Computed values

amorphous SiO2 with 4.1 OH per nm², reaction O-[C5H10F3Si]* + MoO2Cl2 → O-MoOCl2(O[C5H10F3Si])* at a full inhibitor layer of (dimethylamino)dimethyl(3,3,3-trifluoropropyl)silane (bound by SiMe2(C2H4CF3)(NMe2) + H* → SiC5H10F3* + C2H7N; 2.1 per nm²), less one molecule per cell,, 1.45 nm² cell / HSE06-D3(BJ)//r2SCAN+rVV10 (remark: not checked against measurements; one patch of a glass that a learned potential made; the slab has a lower form) / transition-state energy relative to the separated reactants: 0.85 eV / reaction barrier from the adsorbed state: 1.72 eV / ΔE_rxn (separated reactants → adsorbed products): -0.68 eV
a-HfO2 with an OH site density of 6.7 sites/nm², reaction FC6H4NH2* → FC6H4NH2 at a full inhibitor layer of FC6H4NH2 (bound by FC6H4NH2 + OH* → C6H5NF* + H2O; 3.3 per nm²), A = 1.19 nm² per cell / r2SCAN+rVV10 (remark: this method missed its lab check on layers' densities and losses; one patch of a glass that a learned potential made) / ΔE_rxn to the adsorbed products: -0.03 eV / reaction energy to the separated products: 1.27 eV / byproduct desorption energy, E_des: 1.31 eV
(111) face of TiN with a complete NH adlayer in the bulk-continuation nitrogen sites, MoOCl4 adsorbed, at a gas pressure of 10 Pa, in a 0.93 nm² simulation cell / transition-state theory on optB88-vdW//r2SCAN+rVV10 (remark: not checked against measurements; crowded by its periodic images; the adsorbed molecule is an ion) / log10 θ_mol,eq (fractional, non-reactive) at 250 °C: 0.0
clean (111) surface of copper, tetrakis(dimethylamido)hafnium adsorbed on a full inhibitor layer of isopropanol (bound by iPrOH → C3H7O* + ½ H2; 3.4 per nm²), less one molecule per cell,, at a gas pressure of 10 Pa, in a 1.48 nm² simulation cell / transition-state theory on r2SCAN+rVV10 (remark: not checked against measurements; with estimated vibrations) / log10 θ_mol,eq (fractional, non-reactive) at 250 °C: -6.5
bare W(110), reaction HfCp(NMe2)3 → C11H22HfN3* + H* (by C-H scission; HfCp(NMe2)3 = (cyclopentadienyl)tris(dimethylamido)hafnium) at a full inhibitor layer of aniline (bound by aniline → C6H6N* + ½ H2; 2.7 per nm²), less one molecule per cell,, 1.48 nm² cell / rev-vdW-DF2//r2SCAN+rVV10 (remark: not checked against measurements) / ΔE_rxn (separated reactants → adsorbed products): -1.78 eV
bare Ru(0001), triisobutylaluminium adsorbed on a full inhibitor layer of butanethiol (bound by BuSH → C4H9S* + ½ H2; 5.7 per nm²), less one molecule per cell,, 1.57 nm² cell, gas at 10 Pa / transition-state theory on optB88-vdW//r2SCAN+rVV10 (remark: not checked against measurements; with estimated vibrations) / log10 θ_mol,eq (fractional, non-reactive) at 250 °C: -5.2